optB88-vdW gives NbSe2 (niobium(IV) selenide) (space group R-3m, no. 166) a density of states N(E) averaged over approximately EF ± 0.2 eV of 0.674 states/eV per atom and an average Fermi velocity of 3.978 10⁵ m/s. r²SCAN predicts that RhPt3 (space group I4/mmm, no. 139) has a density of states N(E) averaged over approximately EF ± 0.2 eV of 1.798 states/eV per atom, an average Fermi velocity of 3.582 10⁵ m/s, a direction-averaged ωp of 7.642 eV, a Drude ħω_p (ab-plane component) of 7.900 eV, an intraband plasma energy for polarisation parallel to the c axis of 7.098 eV and a direction-averaged ρλ of 3.813 10⁻¹⁶ Ω m². LDA predicts that LaPdZn2Si (space group Imm2, no. 44) has a density of states N(E) averaged over approximately EF ± 0.2 eV of 0.527 states/eV per atom. mBEEF gives TiAg3S4 (space group P-43m, no. 215) a density of states N(E) averaged over approximately EF ± 0.2 eV of 0.594 states/eV per atom. LAK gives LiIrBi2O6 (space group R3, no. 146) (-2.4% biaxial strain in the (11-20) plane) a density of states N(E) averaged over approximately EF ± 0.2 eV of 0.438 states/eV per atom. GGA-PBEsol gives Au2AgIn2Sn (space group P-4m2, no. 115) a density of states N(E) averaged over approximately EF ± 0.2 eV of 0.338 states/eV per atom, a GH of 14.44 GPa, a polycrystalline Young's modulus (Hill) of 40.90 GPa, a C11 of 106.7 GPa, a C12 of 72.23 GPa and a C13 of 69.73 GPa. HSE03 gives ZrTaSnSe6 (space group P3m1, no. 156) a density of states N(E) averaged over approximately EF ± 0.2 eV of 0.264 states/eV per atom. M06-SX predicts that CdNbPt2 (space group P4/mmm) has a density of states N(E) averaged over approximately EF ± 0.2 eV of 0.238 states/eV per atom and an average Fermi velocity of 10.39 10⁵ m/s. HSE03 predicts that TiNbCN (space group I-4m2) has a density of states N(E) averaged over approximately EF ± 0.2 eV of 0.300 states/eV per atom. HSE gives BaSi2 (barium silicide) (space group P6/mmm, no. 191) (-3% biaxial strain in the (11-20) plane, other dimensions held) a density of states N(E) averaged over approximately EF ± 0.2 eV of 0.472 states/eV per atom, an average Fermi velocity of 6.537 10⁵ m/s and an average in-plane normal stress (+ tensile, − compressive) of -4.501 GPa. LDA gives NaCl-type zinc monoselenide a density of states N(E) averaged over approximately EF ± 0.2 eV of 0.352 states/eV per atom, an average Fermi velocity of 5.223 10⁵ m/s and a ΔE relative to the WZ phase of 253.6 meV per atom. WC gives Al3Ni2 (space group Immm) (+2% biaxial strain in the (100) plane) a density of states N(E) averaged over approximately EF ± 0.2 eV of 0.438 states/eV per atom. r²SCAN predicts that Pt2Rh (space group P-3m1, no. 164) has a density of states N(E) averaged over approximately EF ± 0.2 eV of 1.777 states/eV per atom, an average Fermi velocity of 3.742 10⁵ m/s, a direction-averaged ωp of 8.050 eV, a Drude ħω_p (ab-plane component) of 8.166 eV, an intraband plasma energy for polarisation parallel to the c axis of 7.814 eV and a direction-averaged ρλ of 3.736 10⁻¹⁶ Ω m². vdW-DF-cx predicts that ZrTa2C (space group Cmmm) (-1% biaxial strain in the (001) plane) has a density of states N(E) averaged over approximately EF ± 0.2 eV of 0.481 states/eV per atom, an average Fermi velocity of 3.909 10⁵ m/s, an E_strained − E_unstrained of 4.684 meV per atom and an average in-plane normal stress (+ tensile, − compressive) of -4.701 GPa. r2SCAN+D3(BJ) gives SrMgAgSn2 (space group I-4m2, no. 119) a density of states N(E) averaged over approximately EF ± 0.2 eV of 0.209 states/eV per atom. r²SCAN predicts that NiCu2 (space group I4/mmm) (-2.4% uniaxial strain along [110], other dimensions held) has a density of states N(E) averaged over approximately EF ± 0.2 eV of 0.575 states/eV per atom, an average Fermi velocity of 5.132 10⁵ m/s, an E_strained − E_unstrained of 4.623 meV per atom and a σ (uniaxial, tension positive) of -5.831 GPa.